Compound; Space group; Method; Remark; Formation energy per atom [eV atom⁻¹]
Ni₂CuAuSn₈; I4/mmm, No. 139; optB88-vdW; doubtful: it includes the strain energy of another functional's geometry; -0.1
CaH₂S₂; P-3m1, No. 164; rev-vdW-DF2; -; -1.0